First-principles data

CClN (space group Imm2, No. 44) was studied in rVV10, where its m_h* (harmonic average over directions) equals 1.485 m0.

Y₂Co₅P₂ (space group P4/mmm, No. 123) was studied in DFT-HSE06 (remark: doubtful: it relaxed to a cell whose proportions differ from the given one's by over 8%), where its magnetic moment per atom equals 0.70 Bohr magnetons per atom.

Within EAM (force field), ZrTiTa₁₂W₂ (space group Fm3̄, No. 202) (under uniaxial strain of +3% in the [110] direction) is found to have an atomic volume of 18.7 Å³/atom.

La₂Zn₃Hg₅ (space group C2, No. 5) was studied in DFT-r2SCAN, where its D(E) averaged from about 0.2 eV below to about 0.2 eV above E_F equals 0.462 states/eV per atom.

GaAlBP₃ (space group Imm2, No. 44) was studied in EV93, where its calculated energy gap equals 1.11 eV.

Within rev-vdW-DF2, Pt₂CuAl₄ (space group C2/m, No. 12) (remark: doubtful: it includes the strain energy of another functional's geometry) is found to have a formation energy per atom of -0.61 eV per atom.

C₁₂H₁₂P₂S₂ (space group P1̄, No. 2) (external pressure of 3 GPa) was studied in HSE12s, where its calculated smallest valence-to-conduction band gap at the same k-point equals 2.626 eV and its m_h* (harmonic average over directions) equals 1.267 m0.

Ba₂MnTeO₆ (space group I4/mmm, No. 139) was studied in HISS (remark: not the ground state), where its calculated energy gap equals 2.88 eV.

In₂BSbAs₂ (space group Imm2, No. 44) (under uniaxial strain of +1% in the [100] direction, other dimensions fixed) was studied in DFT-r2SCAN, where its mean nearest-neighbor separation equals 2.470 angstrom, its min. As–1NN distance equals 2.319 angstrom and its maximum first-shell bond length around arsenic equals 2.613 angstrom.

SrPtSi₃ (space group I4mm, No. 107) was studied in PET-OMat-S (machine-learned potential), where its formation energy per atom equals -0.65 eV per atom.

NiZn₃ (space group I4/mmm, No. 139) was studied in DFT-PBEsol, where its D(E) averaged from about 0.2 eV below to about 0.2 eV above E_F equals 0.284 states/eV per atom and its average Fermi velocity equals 8.033 10⁵ m/s.

Na₂LaSbSe₄ (space group P2/m, No. 10) was studied in WC (remark: doubtful: it includes the strain energy of another functional's geometry), where its formation energy per atom equals -1.23 eV per atom.

Ta₃Ti₂W₃ (space group Immm, No. 71) (under uniaxial strain of +0.8% in the [001] direction) was studied in EAM (force field), where its elastic strain energy equals 0.797 meV atom⁻¹ and its longitudinal stress in uniaxial tension (+) or compression (−) equals 1.858 GPa.

Within vdW-DF-C09, Sr₂BiSbO₂S₃ (space group P1̄, No. 2) (P1̄ ordered phase, 80% dissimilar pairs) (remark: doubtful: it includes the strain energy of another functional's geometry) is found to have an E − E(Cm ordering) of 1.156 meV atom⁻¹.

NaMgAsI₆ (space group P312, No. 149) was studied in AM05 (remark: doubtful), where its m_h* (harmonic average over directions) equals 2.084 m0.

As4Te3 (space group R-3m) (on the lattice of As4Se3) was studied in r2SCAN+D3(BJ), where its mean nearest-neighbor separation equals 2.706 angstrom and its average distance from the Te site to the atoms in its nearest-neighbour shell equals 2.818 angstrom.

Fe₁₀SnSi (space group C2/m, No. 12) was studied in SevenNet-l3i5 (machine-learned potential), where its atomic volume equals 12.2 Å³/atom.

CoAgSb₆ (space group R3̄, No. 148) was studied in DFT-r2SCAN, where its D(E) averaged from about 0.2 eV below to about 0.2 eV above E_F equals 0.585 states/eV per atom.

Within vdW-DF-cx, ZrTi₂S (space group Cmcm, No. 63) is found to have a D(E) averaged from about 0.2 eV below to about 0.2 eV above E_F of 0.693 states/eV per atom.

TaCo₂ (space group Fd3̄m, No. 227) (external pressure of 12 GPa) was studied in WC, where its D(E) averaged from about 0.2 eV below to about 0.2 eV above E_F equals 1.387 states/eV per atom, its spin polarization around the Fermi energy equals -9.83 % and its highest spin moment of any atom equals 0.222 μB.

Within DFT-HSE06, LaCe₂Sn₃Bi₆ (space group C2/m, No. 12) (under uniaxial strain of +3% in the [010] direction, other dimensions fixed) is found to have a calculated energy gap of 0.00 eV.

Within DFT-HSE06, Sr3Ag2Zn2Sb4 (space group P-3m1) is found to have a calculated energy gap of 0.00 eV.

Ba2ZrTiO6 (space group P4/mmm) was studied in DFT-PBEsol (remark: doubtful), where its m_h* (harmonic average over directions) equals 1.245 m0.

BaSrF2 (space group R-3m) was studied in DFT-PBEsol, where its calculated energy gap equals 0.00 eV.